With r²SCAN, we obtain for β-CuGaO2 (-2.4% uniaxial strain along [001], other dimensions held) a mean nearest-neighbor separation of 1.875 Å, a shortest O–neighbor distance in the first coordination shell of 1.843 Å and a maximum first-shell bond length around oxygen of 2.166 Å. Calculations on CuSn3 (space group Pm-3m, No. 221) with LDA (remark: doubtful) yield an electronic density of states near the Fermi level (within about 0.2 eV) of 0.330 states/eV per atom and a mean carrier speed at the Fermi energy of 9.651 10⁵ m/s. Calculations on Cd3HgS4 (space group Amm2) (+1.5% biaxial strain in the (010) plane, other dimensions held) with DD-PBE0 yield a strong-absorption onset (α = 10 μm⁻¹) of 2.802 eV, a power reflection coefficient at 589 nm of 18.65 %, a n(589 nm) of 2.457, an extinction coefficient k at 589 nm of 0.361, a n(193 nm) of 2.003 and an extinction coefficient k at 193 nm of 1.265. With SevenNet-l3i5 (machine-learned potential), we obtain for PbIr2S6 (space group P-31m, No. 162) a volume per atom of 21.6 Å3/atom. With PBEsol, we obtain for PdNi2In (space group P4/mmm, No. 123) (-1% biaxial strain in the (001) plane) a total magnetic moment per atom of 0.16 μB per atom. With HSE06+D3(BJ), we obtain for C4H2N2O4 (space group P21/c) (at 1.5 GPa) a calculated E_g (direct) of 3.767 eV. Calculations on ZnPbO3 (space group R32, No. 155) with SevenNet-l3i5 (machine-learned potential) yield a volume per atom of 13.0 Å3/atom. With HISS, we obtain for FeRh2Te4 (space group P-1, No. 2) a total magnetic moment per atom of 0.00 μB per atom. With PBEsol, we obtain for Tl2PbZn2S4 (space group C2/m, No. 12) (on the lattice of Cs2PbZn2S4) a direction-averaged hole mass m_h (harmonic mean) of 0.844 m₀. Calculations on ZrI2 (space group R3m, No. 160) with rev-vdW-DF2 yield a formation energy of -1.21 eV atom⁻¹. In the lab, ZrI2 (phase not stated) shows a formation enthalpy of -259.41 kJ/mol (298 K). Calculations on VAsO5 (space group P4/nmm, No. 129) with HSE06+D3 yield a calculated E_g (direct) of 3.761 eV and an optical transition energy (median) of 8.769 eV. Calculations on AgGaSe2O8 (space group C2/m, No. 12) (+3.6% uniaxial strain along [001]) with HSE12s yield a calculated E_g (direct) of 3.901 eV. Calculations on WSSe (space group P3m1, No. 156) (-0.75% biaxial strain in the (0001) plane) with HSE06+D3 yield a volume per atom of 18.9 Å3/atom. With r²SCAN, we obtain for TiVInC (space group P6_3mc, No. 186) an incompressibility of 138 GPa. Calculations on Ga8Se5S3 (space group P3m1, No. 156) (-1% biaxial strain in the (0001) plane) with HSE06@PBE yield a calculated E_g (direct) of 2.233 eV. With HSE06+D3, we obtain for CO2 (space group Pnma, No. 62) (at 2 GPa) a unit-cell parameter a of 8.722 Å, a length of lattice vector c of 3.572 Å, a crystal density of 1.882 g/cm3, a mean nearest-neighbor separation of 1.161 Å, a shortest C–neighbor distance in the first coordination shell of 1.161 Å and a maximum first-shell bond length around carbon of 1.161 Å. When CO2 (dry ice, Pa-3) at ambient pressure is measured, the density is 1560 kg/m³, or 1.56 g/cm³. With r²SCAN, we obtain for BeMn3Te4 (space group P-4m2) (+2.25% uniaxial strain along [110]) an average transverse strain of -0.849 %. Calculations on SrMoFeP2 (space group I-4m2) with LDA (remark: doubtful: it relaxed to a cell whose proportions differ from the given one's by over 8%) yield a formation energy of -0.78 eV atom⁻¹. Calculations on ZrTaSnTe6 (space group Cm, No. 8) with optB88-vdW yield a volume per atom of 32.3 Å3/atom. With PBEsol, we obtain for Ag4SiGeS6 (space group P1, No. 1) (+2% uniaxial strain along [100]) an effective mass of electrons of 0.14 m₀. Calculations on ZrNbSn2Te8 (space group Pm, No. 6) with r²SCAN+D3(BJ) yield a d_avg (Te site to first-shell neighbours) of 2.911 Å. Calculations on NbSTe (space group Cm, No. 8) (at 3 GPa) with r²SCAN+rVV10 yield a volume per atom of 22.3 Å3/atom. With PBEsol, we obtain for Sr2ZrO2Te2 (space group I4/mmm) an extinction coefficient k at 193 nm of 2.095. With PBEsol, we obtain for Pd3Si4 (space group R-3m, No. 166) an electronic density of states near the Fermi level (within about 0.2 eV) of 0.324 states/eV per atom. Calculations on MgCdZn2O4 (space group Cmmm, No. 65) with vdW-DF-cx (remark: doubtful) yield a direction-averaged hole mass m_h (harmonic mean) of 0.822 m₀. With MEAM (force field), we obtain for MoPd8 (space group I4/mmm, No. 139) (+1.5% biaxial strain in the (001) plane) an E(ε) − E(0) of 2.916 meV atom⁻¹ and a ⟨σ_∥⟩ (tension positive) of 2.036 GPa. Calculations on Ag2B2S3Se (space group C2) (C2 order with 54% unlike pairs) with r²SCAN yield a volume per atom of 16.8 Å3/atom. Calculations on Ti5Pb3 (space group P6_3/mcm, No. 193) with r²SCAN yield a volume per atom of 20.0 Å3/atom. With LDA, we obtain for C12H4Cl4S4 (space group P2_1/c, No. 14) (at 3 GPa) a calculated energy band gap of 2.01 eV. Calculations on Mn2Fe3Al4 (space group P-3m1) with r²SCAN yield an electronic density of states near the Fermi level (within about 0.2 eV) of 0.468 states/eV per atom, a spin polarization around the Fermi energy of -24.61 % and a maximum atom-resolved spin moment of 3.176 μB. With HISS, we obtain for Pd8Sn2Bi (space group C2/m, No. 12) (+1.6% uniaxial strain along [100]) a volume per atom of 16.9 Å3/atom. With optB88-vdW, we obtain for C5H3BrN2O2 (space group P1, No. 1) (at 4 GPa) a calculated energy band gap of 1.87 eV.